According to sX-LDA, Rb2KNbO4 (I-42m) has a calculated width of the largest electronic gap close to E$_{F}$ of 4.268 eV and a calculated gap between the highest occupied and lowest unoccupied levels of 4.268 eV.

According to PBEsol, neutral V$_\text{I}$ in Br$_{2}$GeIRb (P2$_{1}$/m) (30 atoms per supercell) (remark: doubtful: it relaxed to a cell whose proportions differ from the given one's by over 8%) has a calculated width of the largest electronic gap close to E$_{F}$ of 1.920 eV and a calculated gap between the highest occupied and lowest unoccupied levels of 0.497 eV.

According to PBEsol, AsGaInP (Pm) has a calculated width of the largest electronic gap close to E$_{F}$ of 0.253 eV and a calculated gap between the highest occupied and lowest unoccupied levels of 0.253 eV.

Experiment gives InSe (R3m) a band gap of 1.26 eV (γ, single crystal, 300 K, direct). At the B1WC level, γ-InSe shows a calculated width of the largest electronic gap close to E$_{F}$ of 1.135 eV and a calculated gap between the highest occupied and lowest unoccupied levels of 1.135 eV.

According to GAM, EuH$_{2}$C$_{2}$O$_{6}$ (Amm2) has a calculated width of the largest electronic gap close to E$_{F}$ of 2.998 eV and a calculated gap between the highest occupied and lowest unoccupied levels of 0.000 eV.

At the HSE06 level, Sn$_\text{Ge}$ (site 2 of 3) in Ca$_{5}$Ge$_{3}$O$_{11}$ (P$\bar{1}$) (1 out of 6) shows a calculated width of the largest electronic gap close to E$_{F}$ of 4.844 eV and a calculated gap between the highest occupied and lowest unoccupied levels of 4.844 eV.

According to HSE06, Se$_\text{Te}$ in O$_{6}$PdSr$_{2}$Te (C2/m) (dopant: Se, 16.7%) has a calculated width of the largest electronic gap close to E$_{F}$ of 3.112 eV and a calculated gap between the highest occupied and lowest unoccupied levels of 3.112 eV.

According to HSE06, neutral V$_\text{Gd}$ in CsGdS$_{2}$ (P6$_{3}$/mmc) (32 atoms per supercell) (remark: doubtful: the k-mesh, or the interpolation on it, may be too coarse) has a calculated width of the largest electronic gap close to E$_{F}$ of 1.962 eV.

According to r2SCAN, neutral V$_\text{Zn}$ (site 2 of 3) in HgMgTe$_{5}$Zn$_{3}$ (Cm) (30 atoms per supercell) (remark: doubtful) has a calculated width of the largest electronic gap close to E$_{F}$ of 0.975 eV.

As measured, undoped Cu2CdSiS4 (orthorhombic, Pmn21) has a band gap of 2.45 eV. According to HSE06, As substituting for S (site 1 of 3) in Cu2CdSiS4 (Pmn21) (1 in 16) has a calculated width of the largest electronic gap close to E$_{F}$ of 1.314 eV, a calculated gap between the highest occupied and lowest unoccupied levels of 0.632 eV, a total spin moment per cell of 1 μ_B and a maximum site-projected spin moment of 0.216 μ_B.

According to HSE06, neutral V$_\text{O}$ in BaMgO$_{2}$ (P3$_{1}$21) (36 atoms per supercell) has a calculated width of the largest electronic gap close to E$_{F}$ of 2.804 eV and a calculated gap between the highest occupied and lowest unoccupied levels of 2.075 eV.

At the HSE06@PBE level, a neutral Sn interstitial in Sn2SiGeO8 (C2) (24-atom cell) shows a calculated width of the largest electronic gap close to E$_{F}$ of 2.388 eV and a calculated gap between the highest occupied and lowest unoccupied levels of 2.388 eV.